Computed values

With PBE, we obtain for a freestanding sheet of Mo3S5Se (remark: doubtful) an ionization energy of 5.57 eV.
Calculations on a freestanding sheet of ScBCO (in the unit cell of InBCO) with PBEsol (remark: doubtful) yield an ionization energy of 4.70 eV.
Calculations on a freestanding sheet of AlI3 with PBE yield an ionization energy of 6.22 eV.
With PBE0@PBE, we obtain for a freestanding sheet of SnPtS2Se2 (remark: doubtful) an ionization energy of 6.35 eV.
Calculations on a freestanding sheet of SnGeSe2 (under an in-plane biaxial strain of +4.5%) with r²SCAN+rVV10 yield an ionization energy of 5.33 eV.
With HSE06@PBE, we obtain for a freestanding sheet of MoWTe4 (under an in-plane biaxial strain of -0.75%) an ionization energy of 4.87 eV.
Calculations on a freestanding sheet of Sc2As2SeS3Te2 with PBEsol (remark: doubtful) yield an ionization energy of 6.05 eV.
Calculations on a freestanding sheet of Ge2SSe (under an in-plane biaxial strain of +2%) with PBEsol yield an ionization energy of 4.73 eV.
Calculations on a sheet of Ga6TeS2Se3 with WC yield an ionization energy of 5.83 eV.
With PBEsol, we obtain for a sheet of GeBi2Se2Te2 an ionization energy of 5.00 eV.
With PBEsol, we obtain for a sheet of Sb2O2ClBr an ionization energy of 6.69 eV.
With HSE06, we obtain for a sheet of SnBi2Se2Te2 (remark: doubtful) an ionization energy of 4.91 eV.
With PBE, we obtain for a sheet of Sc2In2SeTe5 (remark: doubtful) an ionization energy of 5.46 eV.
Calculations on a freestanding sheet of ZrSSe with r2SCAN yield an ionization energy of 6.29 eV.
Calculations on a sheet of W2SSe3 (+3% uniaxial strain in its plane, at right angles to a shortest lattice vector) with PBEsol (remark: doubtful) yield an ionization energy of 5.13 eV.
With LDA, we obtain for a sheet of GeSb2Te4 (remark: doubtful) an ionization energy of 5.27 eV.